Simulation summary

The point defect N_{i} (q = 0) in CaGa2SiN4 (#121) (supercell size: 32 atoms) was studied in MGGAC, where its net magnetic moment of the simulation cell (spin only) equals 1 Bohr magnetons and its largest on-site spin moment equals 0.443 Bohr magnetons.